Relaxed structures from a DFT study of P at the Σ7 (321)[-111] symmetric tilt grain boundary in fcc Cu

They can include metastable forms and reference structures, such as a clean host or a free molecule. Learned potentials proposed many of the starting structures, and made any amorphous part.

A slab (199 Cu and 1 P atoms), relaxed in r2SCAN with the first 32 atoms held:
200
Lattice="8.2576 -3.8621 0 8.2576 7.7243 0 0 0 36.37" pbc="T T F"
Cu 4.974 -0.899 16.291
Cu 11.168 -0.899 16.291
Cu 9.103 2.963 16.291
Cu 15.297 2.963 16.291
Cu 6.921 -2.365 17.173
Cu 4.856 1.497 17.173
Cu 11.05 1.497 17.173
Cu 8.985 5.359 17.173
Cu 0.884 0.216 17.443
Cu 7.078 0.216 17.443
Cu 5.014 4.078 17.443
Cu 11.207 4.078 17.443
Cu 2.869 -1.207 17.562
Cu 9.063 -1.207 17.562
Cu 6.998 2.655 17.562
Cu 13.192 2.655 17.562
Cu 5.237 -0.889 18.631
Cu 11.431 -0.889 18.631
Cu 9.366 2.973 18.631
Cu 15.559 2.973 18.631
Cu 3.312 0.571 19.028
Cu 9.506 0.571 19.028
Cu 7.441 4.433 19.028
Cu 13.635 4.433 19.028
Cu 9.502 -2.153 19.629
Cu 7.438 1.709 19.629
Cu 13.631 1.709 19.629
Cu 11.566 5.571 19.629
Cu 7.442 -0.772 19.793
Cu 5.377 3.09 19.793
Cu 11.571 3.09 19.793
Cu 9.506 6.952 19.793
Cu 9.113 -2.84 6.508
Cu 7.049 1.022 6.506
Cu 13.242 1.021 6.507
Cu 11.177 4.883 6.508
Cu 2.887 -0.374 6.901
Cu 9.08 -0.373 6.9
Cu 7.015 3.489 6.899
Cu 13.209 3.488 6.901
Cu 4.951 -1.745 7.31
Cu 2.887 2.118 7.31
Cu 9.08 2.118 7.309
Cu 7.016 5.979 7.309
Cu 7.004 -3.139 7.754
Cu 4.94 0.724 7.753
Cu 11.133 0.724 7.755
Cu 9.069 4.586 7.754
Cu 6.991 -0.689 8.22
Cu 4.927 3.173 8.222
Cu 11.12 3.172 8.222
Cu 9.056 7.035 8.222
Cu 9.062 -2.03 8.763
Cu 6.997 1.831 8.761
Cu 13.191 1.831 8.762
Cu 11.126 5.693 8.763
Cu 2.887 0.46 9.225
Cu 9.08 0.461 9.225
Cu 7.016 4.322 9.225
Cu 13.209 4.322 9.226
Cu 4.957 -0.919 9.695
Cu 11.15 -0.919 9.695
Cu 9.085 2.943 9.695
Cu 15.279 2.943 9.695
Cu 7.017 -2.302 10.171
Cu 4.953 1.56 10.171
Cu 11.146 1.56 10.173
Cu 9.082 5.422 10.172
Cu 0.829 0.166 10.643
Cu 7.022 0.166 10.641
Cu 4.958 4.029 10.643
Cu 11.15 4.028 10.642
Cu 2.897 -1.209 11.13
Cu 9.09 -1.209 11.129
Cu 7.025 2.653 11.129
Cu 13.218 2.653 11.13
Cu 2.897 1.278 11.597
Cu 9.09 1.278 11.597
Cu 7.025 5.141 11.597
Cu 13.219 5.141 11.598
Cu 4.96 -0.094 12.08
Cu 11.153 -0.094 12.081
Cu 9.088 3.769 12.081
Cu 15.282 3.769 12.079
Cu 7.032 -1.478 12.572
Cu 4.968 2.384 12.573
Cu 11.16 2.385 12.574
Cu 9.097 6.247 12.574
Cu 9.091 -2.876 13.034
Cu 7.027 0.985 13.033
Cu 13.22 0.986 13.034
Cu 11.155 4.847 13.033
Cu 2.897 -0.372 13.524
Cu 9.09 -0.373 13.522
Cu 7.025 3.49 13.523
Cu 13.219 3.49 13.523
Cu 4.971 -1.743 13.963
Cu 2.906 2.119 13.963
Cu 9.099 2.119 13.963
Cu 7.035 5.982 13.962
Cu 7.026 -3.117 14.48
Cu 4.962 0.744 14.481
Cu 11.155 0.745 14.482
Cu 9.091 4.606 14.482
Cu 7.052 -0.683 15.02
Cu 4.987 3.179 15.02
Cu 11.182 3.179 15.021
Cu 9.117 7.041 15.021
Cu 9.081 -2.076 15.371
Cu 7.017 1.786 15.37
Cu 13.211 1.786 15.37
Cu 11.146 5.648 15.37
Cu 2.908 0.519 15.898
Cu 9.1 0.518 15.897
Cu 7.036 4.381 15.896
Cu 13.23 4.381 15.897
Cu 7.445 -3.174 20.477
Cu 5.379 0.687 20.475
Cu 11.573 0.687 20.477
Cu 9.508 4.551 20.477
Cu 5.398 -1.771 20.979
Cu 3.333 2.088 20.978
Cu 9.526 2.089 20.977
Cu 7.462 5.952 20.982
Cu 3.298 -0.411 21.389
Cu 9.491 -0.414 21.386
Cu 7.424 3.451 21.387
Cu 13.623 3.451 21.389
Cu 1.251 0.921 21.914
Cu 7.44 0.923 21.912
Cu 5.378 4.788 21.918
Cu 11.573 4.788 21.918
Cu 7.453 -1.524 22.348
Cu 5.382 2.337 22.346
Cu 11.579 2.339 22.351
Cu 9.519 6.204 22.353
Cu 5.368 -0.139 22.87
Cu 11.562 -0.143 22.867
Cu 9.498 3.723 22.86
Cu 15.695 3.722 22.872
Cu 3.31 1.232 23.343
Cu 9.505 1.229 23.325
Cu 7.445 5.096 23.336
Cu 13.638 5.098 23.333
Cu 9.501 -1.256 23.789
Cu 3.31 -1.246 23.795
Cu 7.431 2.609 23.783
Cu 13.63 2.613 23.791
Cu 1.251 0.128 24.302
Cu 7.436 0.121 24.288
Cu 5.373 3.983 24.285
Cu 11.57 3.988 24.288
Cu 7.443 -2.346 24.765
Cu 5.371 1.513 24.765
Cu 11.563 1.511 24.765
Cu 9.506 5.375 24.762
Cu 9.498 2.886 25.226
Cu 7.437 6.748 25.25
Cu 5.375 -0.971 25.251
Cu 3.302 2.883 25.252
Cu 3.321 0.399 25.743
Cu 9.495 0.385 25.706
Cu 7.435 4.255 25.713
Cu 13.635 4.264 25.717
Cu 9.496 -2.069 26.209
Cu 7.425 1.782 26.189
Cu 13.622 1.784 26.191
Cu 11.56 5.65 26.189
Cu 7.438 -0.685 26.694
Cu 5.359 3.167 26.672
Cu 11.57 3.173 26.669
Cu 9.504 7.026 26.678
Cu 7.436 -3.175 27.141
Cu 11.56 0.681 27.139
Cu 9.491 4.541 27.146
Cu 5.401 0.698 27.171
Cu 9.482 2.051 27.548
Cu 5.339 -1.804 27.607
Cu 3.28 2.057 27.624
Cu 7.415 5.918 27.606
Cu 7.379 3.418 28.102
Cu 13.602 3.401 28.135
Cu 3.273 -0.471 28.155
Cu 9.459 -0.461 28.172
Cu 1.223 0.931 28.615
Cu 5.349 4.812 28.611
Cu 11.528 4.804 28.606
Cu 7.488 0.993 28.723
Cu 7.4 -1.551 29.047
Cu 5.354 2.36 29.067
Cu 11.587 2.358 29.065
Cu 9.486 6.167 29.068
Cu 5.377 -0.143 29.466
Cu 11.527 -0.136 29.514
Cu 9.449 3.63 29.484
Cu 15.679 3.702 29.471
P 9.671 1.279 29.765
Cu 3.339 1.238 29.869
Cu 7.451 5.09 29.86
Cu 13.627 5.099 29.861

A slab (200 Cu and 1 P atoms), relaxed in r2SCAN with the first 32 atoms held:
201
Lattice="8.2576 -3.8621 0 8.2576 7.7243 0 0 0 36.37" pbc="T T F"
Cu 4.974 -0.899 16.291
Cu 11.168 -0.899 16.291
Cu 9.103 2.963 16.291
Cu 15.297 2.963 16.291
Cu 6.921 -2.365 17.173
Cu 4.856 1.497 17.173
Cu 11.05 1.497 17.173
Cu 8.985 5.359 17.173
Cu 0.884 0.216 17.443
Cu 7.078 0.216 17.443
Cu 5.014 4.078 17.443
Cu 11.207 4.078 17.443
Cu 2.869 -1.207 17.562
Cu 9.063 -1.207 17.562
Cu 6.998 2.655 17.562
Cu 13.192 2.655 17.562
Cu 5.237 -0.889 18.631
Cu 11.431 -0.889 18.631
Cu 9.366 2.973 18.631
Cu 15.559 2.973 18.631
Cu 3.312 0.571 19.028
Cu 9.506 0.571 19.028
Cu 7.441 4.433 19.028
Cu 13.635 4.433 19.028
Cu 9.502 -2.153 19.629
Cu 7.438 1.709 19.629
Cu 13.631 1.709 19.629
Cu 11.566 5.571 19.629
Cu 7.442 -0.772 19.793
Cu 5.377 3.09 19.793
Cu 11.571 3.09 19.793
Cu 9.506 6.952 19.793
Cu 9.111 -2.84 6.506
Cu 7.047 1.021 6.507
Cu 13.24 1.021 6.508
Cu 11.176 4.884 6.508
Cu 2.885 -0.373 6.9
Cu 9.078 -0.373 6.9
Cu 7.014 3.488 6.901
Cu 13.208 3.488 6.901
Cu 4.95 -1.745 7.31
Cu 2.886 2.117 7.31
Cu 9.079 2.117 7.309
Cu 7.014 5.979 7.31
Cu 7.003 -3.138 7.754
Cu 4.939 0.724 7.755
Cu 11.132 0.724 7.754
Cu 9.067 4.586 7.754
Cu 6.99 -0.689 8.222
Cu 4.925 3.172 8.222
Cu 11.119 3.172 8.222
Cu 9.054 7.035 8.22
Cu 9.061 -2.031 8.762
Cu 6.996 1.831 8.763
Cu 13.189 1.831 8.763
Cu 11.125 5.694 8.763
Cu 2.886 0.46 9.225
Cu 9.079 0.46 9.225
Cu 7.014 4.322 9.226
Cu 13.208 4.322 9.225
Cu 4.956 -0.919 9.695
Cu 11.148 -0.919 9.696
Cu 9.084 2.943 9.695
Cu 15.277 2.943 9.695
Cu 7.017 -2.303 10.171
Cu 4.952 1.56 10.173
Cu 11.145 1.559 10.172
Cu 9.081 5.422 10.171
Cu 0.828 0.166 10.641
Cu 7.021 0.166 10.643
Cu 4.956 4.028 10.643
Cu 11.15 4.028 10.643
Cu 2.896 -1.208 11.129
Cu 9.088 -1.209 11.13
Cu 7.024 2.653 11.13
Cu 13.217 2.653 11.131
Cu 2.895 1.278 11.598
Cu 9.088 1.278 11.597
Cu 7.024 5.14 11.598
Cu 13.218 5.14 11.598
Cu 4.959 -0.094 12.081
Cu 11.152 -0.093 12.081
Cu 9.088 3.769 12.079
Cu 15.281 3.768 12.08
Cu 7.031 -1.478 12.573
Cu 4.966 2.385 12.574
Cu 11.16 2.385 12.574
Cu 9.095 6.247 12.573
Cu 9.09 -2.877 13.033
Cu 7.026 0.985 13.034
Cu 13.219 0.985 13.034
Cu 11.154 4.848 13.034
Cu 2.896 -0.373 13.523
Cu 9.089 -0.372 13.523
Cu 7.025 3.49 13.524
Cu 13.218 3.49 13.524
Cu 4.97 -1.743 13.963
Cu 2.905 2.119 13.963
Cu 9.099 2.12 13.962
Cu 7.034 5.981 13.962
Cu 7.026 -3.118 14.481
Cu 4.961 0.745 14.482
Cu 11.155 0.744 14.482
Cu 9.09 4.607 14.48
Cu 7.051 -0.683 15.02
Cu 4.988 3.179 15.021
Cu 11.181 3.179 15.021
Cu 9.116 7.041 15.02
Cu 9.081 -2.076 15.37
Cu 7.017 1.785 15.371
Cu 13.211 1.785 15.371
Cu 11.145 5.648 15.371
Cu 2.907 0.518 15.898
Cu 9.1 0.518 15.896
Cu 7.036 4.381 15.897
Cu 13.23 4.382 15.899
Cu 7.443 -3.175 20.472
Cu 5.381 0.687 20.479
Cu 11.574 0.688 20.477
Cu 9.508 4.549 20.476
Cu 5.396 -1.773 20.979
Cu 3.335 2.088 20.978
Cu 9.527 2.088 20.982
Cu 7.462 5.952 20.978
Cu 3.3 -0.415 21.388
Cu 9.49 -0.411 21.385
Cu 7.429 3.449 21.392
Cu 13.62 3.452 21.385
Cu 1.249 0.923 21.91
Cu 7.444 0.927 21.918
Cu 5.38 4.787 21.918
Cu 11.571 4.784 21.916
Cu 7.448 -1.523 22.341
Cu 9.519 6.198 22.347
Cu 5.388 2.337 22.357
Cu 11.584 2.341 22.351
Cu 5.371 -0.142 22.872
Cu 11.565 -0.142 22.862
Cu 9.502 3.717 22.868
Cu 15.691 3.721 22.863
Cu 3.314 1.228 23.33
Cu 9.511 1.231 23.338
Cu 7.445 5.094 23.332
Cu 13.632 5.095 23.339
Cu 3.31 -1.257 23.795
Cu 9.499 -1.253 23.779
Cu 7.438 2.61 23.801
Cu 13.633 2.617 23.789
Cu 1.247 0.117 24.28
Cu 7.439 0.121 24.286
Cu 5.378 3.988 24.291
Cu 11.574 3.99 24.301
Cu 7.435 -2.351 24.752
Cu 5.374 1.511 24.776
Cu 11.573 1.514 24.758
Cu 9.509 5.368 24.761
Cu 3.309 2.883 25.236
Cu 9.504 2.881 25.248
Cu 7.439 6.751 25.238
Cu 5.37 -0.98 25.256
Cu 3.309 0.384 25.718
Cu 9.504 0.391 25.717
Cu 7.444 4.263 25.723
Cu 13.638 4.268 25.737
Cu 9.491 -2.088 26.169
Cu 7.437 1.776 26.206
Cu 13.633 1.796 26.183
Cu 11.566 5.656 26.218
Cu 7.428 -0.704 26.674
Cu 5.379 3.172 26.676
Cu 11.572 3.167 26.677
Cu 9.503 7.016 26.667
Cu 11.57 0.689 27.136
Cu 9.502 4.534 27.144
Cu 7.439 -3.166 27.15
Cu 5.38 0.676 27.15
Cu 5.355 -1.788 27.643
Cu 3.294 2.049 27.571
Cu 9.486 2.051 27.617
Cu 7.415 5.928 27.606
Cu 9.456 -0.441 28.067
Cu 7.41 3.392 28.143
Cu 3.267 -0.448 28.19
Cu 13.602 3.41 28.15
Cu 1.233 0.897 28.59
Cu 7.412 0.949 28.635
Cu 5.365 4.828 28.589
Cu 11.548 4.803 28.621
Cu 9.467 6.146 29.042
Cu 7.443 -1.493 29.132
Cu 11.558 2.331 29.065
Cu 5.381 2.355 29.073
Cu 5.311 -0.119 29.541
Cu 11.611 -0.134 29.489
Cu 9.484 3.674 29.478
Cu 15.692 3.718 29.479
P 3.409 1.335 29.829
Cu 9.539 1.166 29.894
Cu 7.443 5.092 29.866
Cu 13.662 5.111 29.881
Cu 9.678 -1.33 30.319
